Computed values

| compound | space group | functional | remark | result | experiment |
|---|---|---|---|---|---|
| La3Nb2Ge2 | P4/nmm, #129 | r2SCAN | the magnetic order is undecided | largest atomic moment 0.51 μB; magnetisation 0.03 T; size of the spin polarisation at Fermi level 12 % | - |
| Nb5N4 | Pmn2_1, #31 | r2SCAN | - | formation energy -1.19 eV/atom | - |
| CaFeZnAs2 | P4/nmm, #129 | r2SCAN | - | volume 19.5 Å³/atom | - |
| CuCdO2 | I4_1/a, #88 | r2SCAN | - | density 7.52 g/cm³; energy above competing phases 135 meV/atom; cohesive energy 3.54 eV/atom | - |
| Mo3TcO11 | Cm | r²SCAN+U | - | density 4.13 g/cm³; energy above competing phases 21 meV/atom | - |
| Cs4Pb2CoMnF12 | C2, #5 | r2SCAN | - | formation energy -2.72 eV/atom | - |
| cubic perovskite CsGeI3 | - | HSE06 | - | calculated least direct gap 0.86 eV | CsGeI3 (R3m): band gap 1.53 eV |
| CaWS4 | I4_1/a, #88 | r2SCAN | - | calculated band gap 1.15 eV | - |
| TiGe2O4 | P42/mbc | r²SCAN+U | - | density 4.41 g/cm³ | - |
| Zr2VB2 | P4/mbm, #127 | r2SCAN | - | largest atomic moment 2.01 μB; magnetisation 0.00 T; size of the spin polarisation at Fermi level 0.00 %; lead of parallel spins over the best other order -83 meV per magnetic atom | - |
| NbVF6 | P-1, #2 | r²SCAN+U | - | bulk modulus 15 GPa | - |
| CrC3O6 | P-1, #2 | r²SCAN+U+rVV10 | - | volume 10.4 Å³/atom | - |